First-principles data

the RPA on the rivals' mixture (on r2SCAN's orbitals) gives YMoC2 (Pnma) an energy above the rivals' mixture by the RPA of 26 meV per atom.
the RPA on the rivals' mixture (on r2SCAN's orbitals) gives beta-Zr2N2S an energy above the rivals' mixture by the RPA of -175 meV per atom.
the RPA on the rivals' mixture (on r2SCAN's orbitals) predicts that RbB6 (rubidium hexaboride) (Pm-3m) has an energy above the rivals' mixture by the RPA of 8 meV per atom.
the RPA on the rivals' mixture (on r2SCAN's orbitals) predicts that NiZrSi2 (Cmcm) has an energy above the rivals' mixture by the RPA of 30 meV per atom.